First-principles data

With r2SCAN, we obtain for tetragonal MgRuSb (P4/nmm) a mean Bader basin volume (Mg) of 6.4 Å³, a mean Bader basin volume (Ru) of 21.3 Å³ and a mean Bader basin volume (Sb) of 31.0 Å³.
Calculations on Ni14IrGa (Amm2) with r2SCAN yield an electrons per atom (filled shells, Ga 4p) of 2.7 and a band centre from the Fermi level (filled shells, Ga 4p) of -4.70 eV.